- NdRh3Sb2 (C2/m): r2SCAN formation energy -0.80 eV atom⁻¹
- Ca3Ni2O7 (Cmc21): r2SCAN formation energy -2.08 eV atom⁻¹
- triclinic LuY17Ir6O36 (P1, no. 1): r2SCANh formation energy -3.08 eV atom⁻¹
- Cd3ZnTe4 (I-42m): HSE06+D3 formation energy -0.48 eV atom⁻¹
- rhombohedral Sr2IrSi (R3m, no. 160): r2SCAN formation energy -0.62 eV atom⁻¹
- orthorhombic ZrP2O7 (Pnnm, no. 58): r2SCAN+rVV10 formation energy -2.86 eV atom⁻¹
- rhombohedral CdAl4Sb4S (R3m, no. 160): r2SCAN formation energy -0.39 eV atom⁻¹
- orthorhombic La3PaO7 (Cmcm, no. 63): HSE06 formation energy -3.71 eV atom⁻¹
- monoclinic NdTm3S6 (P2_1/m, no. 11): r2SCAN formation energy -2.42 eV atom⁻¹
- orthorhombic InSnBi (Pnma, no. 62): r2SCAN+rVV10 formation energy 0.09 eV atom⁻¹
- rhombohedral SrSn2As2 (R-3m, no. 166): r2SCAN+rVV10 formation energy -0.66 eV atom⁻¹
- orthorhombic BaCu2GeTe4 (Ama2, no. 40): r2SCAN+rVV10 formation energy -0.56 eV atom⁻¹
- triclinic MgCd7Zn8Se8S8 (P1, no. 1): r2SCAN formation energy -0.84 eV atom⁻¹
- KAu2Cd4 (I4/mmm): r2SCAN formation energy -0.14 eV atom⁻¹
- HfIr2Zn (Fm-3m): r2SCAN formation energy -0.80 eV atom⁻¹
- Ag8CdZn15B8O32 (I-4): r2SCANh formation energy -1.65 eV atom⁻¹